Simulation summary

Calculations on an indium-on-gallium antisite defect in InGaZnO₄ [No. 10] (with its cations ordered, in its lowest form at each charge) with HSE06 (remark: not checked against measurements) yield a formation energy change ΔE_form of the defect in charge state 0 for a -1.5% hydrostatic change in cell volume of 146 meV, a formation energy change ΔE_form of the defect in charge state 0 for a +1.5% hydrostatic change in cell volume of -141 meV, a ΔE_form (-2% biaxial strain, (001) plane, q = 0) of 146 meV, a ΔE_form (+2% biaxial strain, (001) plane, q = 0) of -94 meV, a ΔE_f (q = 0) at -1% strain under uniaxial stress along [100] of 11 meV and a ΔE_f (q = 0) at +1% strain under uniaxial stress along [100] of -10 meV.
Calculations on Cu on Hf's site in HfZrO4 [Pc] (an ordered alloy, in its lowest form at each charge) with HSE06 (remark: not checked against measurements) yield a ΔE_f (q = -3, E_F = E_VBM) at a hydrostatic volume change ΔV/V_0 = -1.5% of 168 meV, a ΔE_f (q = -3, E_F = E_VBM) at a hydrostatic volume change ΔV/V_0 = +1.5% of -168 meV, a ΔE_form (-2% biaxial strain, (001) plane, q = -3, E_F at VBM) of 107 meV, a ΔE_form (+2% biaxial strain, (001) plane, q = -3, E_F at VBM) of -204 meV, a change in defect formation energy at -1% strain under uniaxial stress along [100], charge state -3, Fermi level at the VBM of -29 meV and a change in defect formation energy at +1% strain under uniaxial stress along [100], charge state -3, Fermi level at the VBM of 15 meV.
Calculations on a phosphorus substitutional on oxygen in low quartz (SiO₂) (in its lowest form at each charge) with HSE06 (remark: not checked against measurements) yield a ΔE_f (q = -1, E_F = E_VBM) at a hydrostatic volume change ΔV/V_0 = -1.5% of 88 meV, a ΔE_f (q = -1, E_F = E_VBM) at a hydrostatic volume change ΔV/V_0 = +1.5% of -86 meV, a ΔE_form (-2% biaxial strain, (001) plane, q = -1, E_F at VBM) of 243 meV, a ΔE_form (+2% biaxial strain, (001) plane, q = -1, E_F at VBM) of -245 meV, a formation enthalpy change of the defect in charge state -1 with uniaxial loading along [100] to -1% strain, preferred orientation, Fermi energy at the valence-band edge of 44 meV and a formation enthalpy change of the defect in charge state -1 with uniaxial loading along [100] to +1% strain, preferred orientation, Fermi energy at the valence-band edge of -92 meV.
Calculations on an aluminum substitutional on carbon in 4H-SiC (in its lowest form at each charge) with HSE06 (remark: the same atoms are lower as another defect; not checked against measurements) yield a formation energy change ΔE_form of the defect in charge state 0 for a -1.5% hydrostatic change in cell volume of 400 meV, a formation energy change ΔE_form of the defect in charge state 0 for a +1.5% hydrostatic change in cell volume of -393 meV, a ΔE_form (-2% biaxial strain, (001) plane, q = 0) of 822 meV, a ΔE_form (+2% biaxial strain, (001) plane, q = 0) of -851 meV and a change in defect formation energy at +1% strain under uniaxial stress along [100] for charge state 0, most favorable orientation of -223 meV.
With HSE06, we obtain for an oxygen–silicon defect pair (Oᵢ–Si_N) in β-Si₃N₄ (in its lowest form at each charge) (remark: not checked against measurements) a ΔE_f (q = -3, E_F = E_VBM) at a hydrostatic volume change ΔV/V_0 = -1.5% of 236 meV, a ΔE_f (q = -3, E_F = E_VBM) at a hydrostatic volume change ΔV/V_0 = +1.5% of -253 meV, a ΔE_form (-2% biaxial strain, (001) plane, q = -3, E_F at VBM) of 214 meV, a ΔE_form (+2% biaxial strain, (001) plane, q = -3, E_F at VBM) of -352 meV, a formation enthalpy change of the defect in charge state -3 with uniaxial loading along [100] to -1% strain, preferred orientation, Fermi energy at the valence-band edge of -128 meV and a formation enthalpy change of the defect in charge state -3 with uniaxial loading along [100] to +1% strain, preferred orientation, Fermi energy at the valence-band edge of -236 meV.
Calculations on a vacancy of Mg next to a vacancy of O in MgO [Fm-3m] (in its lowest form at each charge) with HSE06 (remark: not checked against measurements) yield a formation energy change ΔE_form of the defect in charge state 0 for a -1.5% hydrostatic change in cell volume of 59 meV, a formation energy change ΔE_form of the defect in charge state 0 for a +1.5% hydrostatic change in cell volume of -67 meV, a strain-induced change in formation energy of the defect in charge state 0, most favourable orientation, (001) biaxial strain of -2% of 8 meV, a strain-induced change in formation energy of the defect in charge state 0, most favourable orientation, (001) biaxial strain of +2% of -267 meV, a change in defect formation energy at -1% strain under uniaxial stress along [110] for charge state 0, most favorable orientation of 7 meV and a change in defect formation energy at +1% strain under uniaxial stress along [110] for charge state 0, most favorable orientation of -62 meV.
Calculations on a fluorine–fluorine defect pair (Fᵢ–Fᵢ) in Si (in its lowest form at each charge) with HSE06 (remark: the pair may not be bound; a charge isn't stable at this strain) yield a ΔE_f (q = +2, E_F = E_VBM) at a hydrostatic volume change ΔV/V_0 = -1.5% of 243 meV, a formation energy relative to the unstrained crystal at -2% biaxial strain in the (001) plane, most stable orientation, defect charge +2, Fermi energy at the valence band edge of 579 meV, a formation energy relative to the unstrained crystal at +2% biaxial strain in the (001) plane, most stable orientation, defect charge +2, Fermi energy at the valence band edge of -69 meV, a formation enthalpy change of the defect in charge state +2 with uniaxial loading along [110] to -1% strain, preferred orientation, Fermi energy at the valence-band edge of 164 meV and a formation enthalpy change of the defect in charge state +2 with uniaxial loading along [110] to +1% strain, preferred orientation, Fermi energy at the valence-band edge of -92 meV.
Calculations on a zinc substitutional on molybdenum in alpha-MoSi₂ with PBEsol (remark: not checked against measurements) yield a ΔE_f at a hydrostatic volume change ΔV/V_0 = -1.5% of 65 meV, a ΔE_f at a hydrostatic volume change ΔV/V_0 = +1.5% of -71 meV, a change in defect formation energy at -2% biaxial strain in the (001) plane of 209 meV, a change in defect formation energy at +2% biaxial strain in the (001) plane of -327 meV, a ΔE^f (σ ∥ [100], ε = -1%) of 38 meV and a ΔE^f (σ ∥ [100], ε = +1%) of -61 meV.
With HSE06, we obtain for Ti on C's site in C [Fd-3m] (in its lowest form at each charge) a ΔE_f (q = -1, E_F = E_VBM) at a hydrostatic volume change ΔV/V_0 = -1.5% of 552 meV, a ΔE_f (q = -1, E_F = E_VBM) at a hydrostatic volume change ΔV/V_0 = +1.5% of -542 meV, a formation energy relative to the unstrained crystal at -2% biaxial strain in the (001) plane, most stable orientation, defect charge -1, Fermi energy at the valence band edge of 973 meV, a formation energy relative to the unstrained crystal at +2% biaxial strain in the (001) plane, most stable orientation, defect charge -1, Fermi energy at the valence band edge of -1648 meV, a formation enthalpy change of the defect in charge state -1 with uniaxial loading along [110] to -1% strain, preferred orientation, Fermi energy at the valence-band edge of 214 meV and a formation enthalpy change of the defect in charge state -1 with uniaxial loading along [110] to +1% strain, preferred orientation, Fermi energy at the valence-band edge of -409 meV.
Calculations on Ta on Si's site in zinc-blende SiGe [F-43m] (an ordered alloy, in its lowest form at each charge) with HSE06 (remark: not checked against measurements) yield a formation energy change ΔE_form of the defect in charge state 0 for a -1.5% hydrostatic change in cell volume of 89 meV, a formation energy change ΔE_form of the defect in charge state 0 for a +1.5% hydrostatic change in cell volume of -87 meV, a strain-induced change in formation energy of the defect in charge state 0, most favourable orientation, (001) biaxial strain of -2% of 58 meV, a strain-induced change in formation energy of the defect in charge state 0, most favourable orientation, (001) biaxial strain of +2% of -218 meV, a change in defect formation energy at -1% strain under uniaxial stress along [110] for charge state 0, most favorable orientation of 14 meV and a change in defect formation energy at +1% strain under uniaxial stress along [110] for charge state 0, most favorable orientation of -49 meV.
With HSE06, we obtain for an oxygen–arsenic defect pair (Oᵢ–As_Ge) in Ge (in its lowest form at each charge) a ΔE_f (q = +1, E_F = E_VBM) at a hydrostatic volume change ΔV/V_0 = -1.5% of 106 meV, a ΔE_f (q = +1, E_F = E_VBM) at a hydrostatic volume change ΔV/V_0 = +1.5% of -103 meV, a formation energy relative to the unstrained crystal at -2% biaxial strain in the (001) plane, most stable orientation, defect charge +1, Fermi energy at the valence band edge of 272 meV, a formation energy relative to the unstrained crystal at +2% biaxial strain in the (001) plane, most stable orientation, defect charge +1, Fermi energy at the valence band edge of -12 meV, a formation enthalpy change of the defect in charge state +1 with uniaxial loading along [110] to -1% strain, preferred orientation, Fermi energy at the valence-band edge of 71 meV and a formation enthalpy change of the defect in charge state +1 with uniaxial loading along [110] to +1% strain, preferred orientation, Fermi energy at the valence-band edge of -40 meV.
With HSE06, we obtain for a vacancy–zirconium defect pair (Vac_Al–Zr_Al) in AlN (in its lowest form at each charge) (remark: not checked against measurements) a ΔE_f (q = -2, E_F = E_VBM) at a hydrostatic volume change ΔV/V_0 = -1.5% of 208 meV, a ΔE_f (q = -2, E_F = E_VBM) at a hydrostatic volume change ΔV/V_0 = +1.5% of -217 meV, a ΔE_form (-2% biaxial strain, (001) plane, q = -2, E_F at VBM) of 1213 meV, a ΔE_form (+2% biaxial strain, (001) plane, q = -2, E_F at VBM) of -1295 meV, a formation enthalpy change of the defect in charge state -2 with uniaxial loading along [100] to -1% strain, preferred orientation, Fermi energy at the valence-band edge of 215 meV and a formation enthalpy change of the defect in charge state -2 with uniaxial loading along [100] to +1% strain, preferred orientation, Fermi energy at the valence-band edge of -255 meV.
Calculations on Li on W's site in W [Im-3m] with PBEsol (remark: this method missed its lab check) yield a ΔE_f at a hydrostatic volume change ΔV/V_0 = -1.5% of -98 meV, a ΔE_f at a hydrostatic volume change ΔV/V_0 = +1.5% of 82 meV, a change in defect formation energy at -2% biaxial strain in the (110) plane of -195 meV, a change in defect formation energy at +2% biaxial strain in the (110) plane of 86 meV, a ΔE^f (σ ∥ [100], ε = -1%) of -34 meV and a ΔE^f (σ ∥ [100], ε = +1%) of 20 meV.
Calculations on an interstitial boron atom in monoclinic HfO₂ (in its lowest form at each charge) with HSE06 (remark: not checked against measurements) yield a ΔE_f (q = +3, E_F = E_VBM) at a hydrostatic volume change ΔV/V_0 = -1.5% of 113 meV, a ΔE_f (q = +3, E_F = E_VBM) at a hydrostatic volume change ΔV/V_0 = +1.5% of -166 meV, a ΔE_form (-2% biaxial strain, (001) plane, q = +3, E_F at VBM) of -126 meV, a ΔE_form (+2% biaxial strain, (001) plane, q = +3, E_F at VBM) of -90 meV, a change in defect formation energy at -1% strain under uniaxial stress along [100], charge state +3, Fermi level at the VBM of -87 meV and a change in defect formation energy at +1% strain under uniaxial stress along [100], charge state +3, Fermi level at the VBM of 71 meV.
With HSE06, we obtain for a phosphorus substitutional on sulfur in zincblende ZnS [No. 216] (in its lowest form at each charge) (remark: not checked against measurements) a ΔE_f (q = -1, E_F = E_VBM) at a hydrostatic volume change ΔV/V_0 = -1.5% of 16 meV, a ΔE_f (q = -1, E_F = E_VBM) at a hydrostatic volume change ΔV/V_0 = +1.5% of -17 meV, a formation energy relative to the unstrained crystal at -2% biaxial strain in the (001) plane, most stable orientation, defect charge -1, Fermi energy at the valence band edge of -40 meV, a formation energy relative to the unstrained crystal at +2% biaxial strain in the (001) plane, most stable orientation, defect charge -1, Fermi energy at the valence band edge of -112 meV, a formation enthalpy change of the defect in charge state -1 with uniaxial loading along [110] to -1% strain, preferred orientation, Fermi energy at the valence-band edge of -37 meV and a formation enthalpy change of the defect in charge state -1 with uniaxial loading along [110] to +1% strain, preferred orientation, Fermi energy at the valence-band edge of -29 meV.
Calculations on a substitutional scandium atom in α-Co with RPBE (remark: this method missed its lab check) yield a ΔE_f at a hydrostatic volume change ΔV/V_0 = -1.5% of 150 meV, a ΔE_f at a hydrostatic volume change ΔV/V_0 = +1.5% of -148 meV, a change in defect formation energy at -2% biaxial strain in the (001) plane of 243 meV, a change in defect formation energy at +2% biaxial strain in the (001) plane of -248 meV, a ΔE^f (σ ∥ [100], ε = -1%) of 33 meV and a ΔE^f (σ ∥ [100], ε = +1%) of -36 meV.